DFT results

trigonal Rb2AlF6 in P-3m1 / DFT (PBEsol) / heat of formation: -2.8 eV per atom